Simulation summary

r²SCAN predicts that Al5Ga4Yb3 (No. 123) has a G of 63.7 GPa and a Young's modulus of 148 GPa. r²SCAN gives VPt2Zn (I4/mmm) a G of 84 GPa and a Young's modulus of 221 GPa. GGA-PBE gives Ir4BaB4 (No. 86) a G of 83 GPa and a Young's modulus of 221 GPa. r²SCAN predicts that PdBa2O2F2 (No. 139) has a G of 40 GPa and a Young's modulus of 104 GPa. r2SCAN+rVV10 gives SO3 (Pna21) a G of 15 GPa and a Young's modulus of 36 GPa. GGA-PBE predicts that Pt2MoSi3 (No. 26) has a G of 93 GPa and a Young's modulus of 240 GPa. r²SCAN gives NaOH (No. 62) a G of 15.4 GPa and a Young's modulus of 39.6 GPa. r2SCAN+rVV10 predicts that Cd3P2 (No. 137) has a G of 25 GPa and a Young's modulus of 67 GPa.